Calculated properties

In7AlAs8 (F-43m), element: In | PBEsol, harmonic | root-mean-square displacement of In along one axis at 298 K by PBEsol 0.118 Å